Calculations on the aqueous cleavage of the Si-O bond of SiF3-OSi(OH)3 (a cluster model of SiO2) by F⁻ with NH4⁺ (3 further explicit waters, etchant at 1 mol/L, its parts already together, associative path) with PBE0-D3(BJ)/SMD//B3LYP-D4 (remark: this method missed its lab check; in ωB97M-V/SMD it lies below a neighboring minimum, so is no barrier from that side) yield a Gibbs free energy of TS3 (2 H transfers) relative to the separated reactants at 25 °C of 2.3 kJ mol⁻¹ and a Gibbs free energy of the fourth transition state (H transfer) relative to the separated reactants at 25 °C of 3.1 kJ mol⁻¹.
With PBE0-D3(BJ)/SMD//B3LYP-D4, we obtain for the cleavage of the Si–O bond by aqueous HF2⁻ in the SiF3-OSi(OSiH3)3 cluster model of SiO2 (3 added explicit waters, c(etchant) = 1 mol/L, along the associative path) (remark: this method missed its lab check; in ωB97M-V/SMD it lies below a neighboring minimum, so is no barrier from that side) a ΔG‡ for H transfer via TS3 measured from the separated reactants at 25 °C of -32.4 kJ mol⁻¹.
Calculations on the Si-N bond-breaking reaction in wet etching of silicon nitride by aqueous HF plus H3O⁺ (cluster model Si(NHSiH3)(OH)2-NHSiH3) (3 additional explicit water molecules, 1 M preassociated etchant, associative pathway) with LC-ωPBE-D3(BJ)/SMD//B3LYP-D4 (remark: this method missed its lab check; no saddle was found, so a constrained structure stands in for it) yield a TS3 free energy vs. free reactants (Si-N bond rupture, 25 °C) of -1.3 kJ mol⁻¹.
Calculations on the reaction of the silicon oxynitride model cluster Si(NHSiH3)(OSiH3)(OH)-NHSiH3 with HF and H3O⁺ in water to break the Si–N bond (3 additional explicit water molecules, 1 M preassociated etchant, associative pathway) with ωB97M-V/C-PCM//B3LYP-D4 (remark: this method missed its lab check; no saddle was found, so a constrained structure stands in for it) yield a TS3 free energy vs. free reactants (Si-N bond rupture, 25 °C) of -20.4 kJ mol⁻¹.
With LC-ωPBE-D3(BJ)/SMD//B3LYP-D4, we obtain for F⁻-assisted hydrolysis of the Ge–Si bond in Ge(SiH3)(OH)2-SiH3 (SiGe cluster model) in aqueous solution (3 added explicit waters, c(etchant) = 1 mol/L, along the associative path) (remark: this method missed its lab check; in ωB97M-V/SMD it lies below a neighboring minimum, so is no barrier from that side) a Gibbs free energy of TS3 (2 H transfers) relative to the separated reactants at 25 °C of 135.4 kJ mol⁻¹.
With ωB97M-V/C-PCM//B3LYP-D4, we obtain for the aqueous cleavage of the Si-Si bond of SiH(OSiH3)2-SiH3 (a cluster model of silicon's native oxide) by water (3 further explicit waters, in pure water, associative path) (remark: this method missed its lab check; in ωB97M-V/SMD it lies below a neighboring minimum, so is no barrier from that side) a Gibbs free energy of TS3 (2 H transfers) relative to the separated reactants at 25 °C of 73.9 kJ mol⁻¹.
Calculations on the aqueous cleavage of the Si-O bond of Si(OSiH3)2Cl-OSiH3 (a cluster model of SiO2) by water (helped by H3PO4) (3 further explicit waters, etchant at 1 mol/L, associative path) with LC-ωPBE-D3(BJ)/SMD//B3LYP-D4 (remark: this method missed its lab check; in ωB97M-V/SMD it lies below a neighboring minimum, so is no barrier from that side) yield a Gibbs free energy of TS3 (2 H transfers) relative to the separated reactants at 25 °C of 57.5 kJ mol⁻¹ and a fourth transition-state free energy with respect to infinitely separated reactants (silicon–oxygen bond cleavage, 25 °C) of 57.2 kJ mol⁻¹.
Calculations on Ge–Si bond oxidation in Ge(OH)2F-SiH3 (SiGe cluster model) by aqueous H2O2 (extra explicit H2O: 3, etchant: 1 mol/L, reaction type: multistep oxidation) with LC-ωPBE-D3(BJ)/SMD//B3LYP-D4 (remark: this method missed its lab check; in ωB97M-V/SMD it lies below a neighboring minimum, so is no barrier from that side) yield a ΔG‡ for H transfer via TS3 measured from the separated reactants at 25 °C of 2.8 kJ mol⁻¹.
With r2SCAN-D4/SMD//B3LYP-D4, we obtain for the aqueous cleavage of the Hf-N bond of Hf(NH2)3-NHHf(NH2)3 (a cluster model of a nitrogen-rich nitride of Hf) by H2O2 (keeping its O-O bond) (3 extra explicit H2O, [etchant] = 1 M, incoming ligand coordinates to the metal first) (remark: this method missed its lab check; in ωB97M-V/SMD it lies below a neighboring minimum, so is no barrier from that side; includes the metal's uptake of water; the metal may hold too few waters; forms with a further bridge, which can be much lower, were left out) a TS3 free energy vs. free reactants (Hf-N bond rupture, 25 °C) of -452.5 kJ mol⁻¹.
Calculations on the splitting of the silicon model compound Si(SiH3)2(OH)-SiH3 at the Si-Si bond by the H2F3⁻ anion in water (3 added explicit waters, c(etchant) = 1 mol/L, along the associative path) with r2SCAN-D4/SMD//B3LYP-D4 (remark: this method missed its lab check; in ωB97M-V/SMD it lies below a neighboring minimum, so is no barrier from that side) yield a ΔG of TS3 vs. separated reactants (Si-F bond forming, 5 H transfers, 25 °C) of 53.4 kJ mol⁻¹.
Calculations on Si–O bond cleavage in Si(OH)2F-OSiH3 (a cluster model of SiO2) by HF in aqueous solution (no further explicit waters, etchant at 1 mol/L, associative path) with LC-ωPBE-D3(BJ)/SMD//B3LYP-D4 (remark: this method missed its lab check; in ωB97M-V/SMD it lies below a neighboring minimum, so is no barrier from that side; the vibrations don't confirm a saddle) yield a TS3 free energy vs. free reactants (Si-O bond rupture, 25 °C) of 27.9 kJ mol⁻¹.
With r2SCAN-D4/SMD//B3LYP-D4, we obtain for Si–C bond cleavage in the SiC or SiCO cluster model Si(CH2SiH3)2(OH)-CH2SiH3 by HF in aqueous solution (dissociative route in 1 M etchant with 3 extra explicit solvent waters) (remark: this method missed its lab check; no saddle was found, so a constrained structure stands in for it) a ΔG of TS3 vs. separated reactants (Si-F bond forming, 3 H transfers, 25 °C) of 116.7 kJ mol⁻¹.
With ωB97M-V/C-PCM//B3LYP-D4, we obtain for Si–Ge bond cleavage in SiH2(GeH3)-GeH3 (SiGe cluster model) by HF2⁻ and NH4⁺ in aqueous solution (3 additional explicit water molecules, 1 M preassociated etchant, associative pathway) (remark: this method missed its lab check; no saddle was found, so a constrained structure stands in for it) a Gibbs free energy change from the separate reactants to transition state 3 (forming the Si–F bond and transferring H) at 25 °C of 93.0 kJ mol⁻¹.
With PBE0-D3(BJ)/SMD//B3LYP-D4, we obtain for the splitting of the Si–N linkage of Si(NHSiH3)(OSiH3)(OH)-NHSiH3 (a molecular model of silicon oxynitride) by the OH⁻ anion in aqueous media (3 added explicit waters, c(etchant) = 1 mol/L, along the associative path) (remark: this method missed its lab check; in ωB97M-V/SMD it lies below a neighboring minimum, so is no barrier from that side) a TS3 free energy vs. free reactants (Si-N bond rupture, 25 °C) of 36.9 kJ mol⁻¹.
With LC-ωPBE-D3(BJ)/SMD//B3LYP-D4, we obtain for the cleavage of the Si–O bond by aqueous H2F3⁻ in the SiF3-OSiH3 cluster model of SiO2 (3 added explicit waters, c(etchant) = 1 mol/L, along the associative path) (remark: this method missed its lab check; in ωB97M-V/SMD it lies below a neighboring minimum, so is no barrier from that side) a ΔG‡ for H transfer via TS3 measured from the separated reactants at 25 °C of -31.1 kJ mol⁻¹.
With LC-ωPBE-D3(BJ)/SMD//B3LYP-D4, we obtain for the aqueous-phase attack of the HF2⁻ ion that cleaves the Si–N bond of SiF3-NHSiH3 (a cluster representing silicon nitride) (no further explicit waters, etchant at 1 mol/L, associative path) (remark: this method missed its lab check; no saddle was found, so a constrained structure stands in for it; with so few waters the separated reactants lie too high, so the etchant seems too reactive) a TS3 free energy vs. free reactants (Si-N bond rupture, 25 °C) of -57.2 kJ mol⁻¹.
With LC-ωPBE-D3(BJ)/SMD//B3LYP-D4, we obtain for Si-O bond breaking by liquid water in a cluster model of HSQ (SiH2(OSiH3)-OSiH3) (3 additional explicit water molecules, pure water, associative mechanism) (remark: this method missed its lab check; in ωB97M-V/SMD it lies below a neighboring minimum, so is no barrier from that side) a relative Gibbs energy of TS3 (Si-O scission and H transfer, 25 °C, separated reactants = 0) of 67.2 kJ mol⁻¹.
Calculations on the aqueous cleavage of the Si-O bond of Si(CH=CH2)(OH)2-OSiH3 (a cluster model of a low-k film or a silane's monolayer) by HF with H3O⁺ (3 additional explicit water molecules, 1 M preassociated etchant, associative pathway) with ωB97M-V/C-PCM//B3LYP-D4 (remark: this method missed its lab check; in ωB97M-V/SMD it lies below a neighboring minimum, so is no barrier from that side) yield a TS3 free energy vs. free reactants (Si-O bond rupture, 25 °C) of 33.4 kJ mol⁻¹.
With LC-ωPBE-D3(BJ)/SMD//B3LYP-D4, we obtain for Si-O hydrolysis in Si(NH2)3-OSiH3 (SiON cluster model, aqueous, H3PO4-assisted) (3 added explicit waters, c(etchant) = 1 mol/L, along the associative path) (remark: this method missed its lab check; in ωB97M-V/SMD it lies below a neighboring minimum, so is no barrier from that side) a Gibbs free energy of TS3 (2 H transfers) relative to the separated reactants at 25 °C of -10.9 kJ mol⁻¹ and a Gibbs free energy of the fourth transition state (H transfer) relative to the separated reactants at 25 °C of -60.1 kJ mol⁻¹.
Calculations on the aqueous cleavage of the Si-N bond of Si(OH)3-NHBH2 (a cluster model of SiBN) by HF with H3O⁺ (3 further explicit waters, etchant at 1 mol/L, its parts already together, associative path) with r2SCAN-D4/SMD//B3LYP-D4 (remark: this method missed its lab check; in ωB97M-V/SMD it lies below a neighboring minimum, so is no barrier from that side) yield a ΔG‡ for H transfer via TS3 measured from the separated reactants at 25 °C of 51.1 kJ mol⁻¹ and a fourth transition-state free energy with respect to infinitely separated reactants (silicon–nitrogen bond cleavage, 25 °C) of 22.0 kJ mol⁻¹.
Calculations on Si-O scission by HF with HCl (aqueous, SiO2 modeled as the cluster SiF3-OSi(OH)3) (3 additional explicit water molecules, 1 M preassociated etchant, associative pathway) with ωB97M-V/SMD//B3LYP-D4 (remark: this method missed its lab check; in ωB97M-V/SMD it lies below a neighboring minimum, so is no barrier from that side) yield a ΔG‡ for H transfer via TS3 measured from the separated reactants at 25 °C of 13.3 kJ mol⁻¹.
With ωB97M-V/C-PCM//B3LYP-D4, we obtain for the cleavage of the Si–C bond in SiF3-CH(SiH3)2 (model cluster for SiC or SiCO) by aqueous OH⁻ (3 added explicit waters, c(etchant) = 1 mol/L, along the associative path) (remark: this method missed its lab check; in ωB97M-V/SMD it lies below a neighboring minimum, so is no barrier from that side) a Gibbs free energy of TS3 (4 H transfers) relative to the separated reactants at 25 °C of 36.9 kJ mol⁻¹.
With r2SCAN-D4/SMD//B3LYP-D4, we obtain for the aqueous cleavage of the Si-C bond of Si(OH)3-C(SiH3)3 (a cluster model of SiC or SiCO) by HF2⁻ (3 further explicit waters, etchant at 1 mol/L, associative path) (remark: this method missed its lab check; in ωB97M-V/SMD it lies below a neighboring minimum, so is no barrier from that side) a Gibbs free energy of TS3 (3 H transfers) relative to the separated reactants at 25 °C of 27.4 kJ mol⁻¹.
With ωB97M-V/SMD//B3LYP-D4, we obtain for the cleavage of the Si–N bond by aqueous OH⁻ in the Si(NH2)3-N(CH3)SiH3 cluster model of SiCN (3 added explicit waters, c(etchant) = 1 mol/L, along the associative path) (remark: this method missed its lab check; in ωB97M-V/SMD it lies below a neighboring minimum, so is no barrier from that side) a ΔG‡ for H transfer via TS3 measured from the separated reactants at 25 °C of 55.4 kJ mol⁻¹.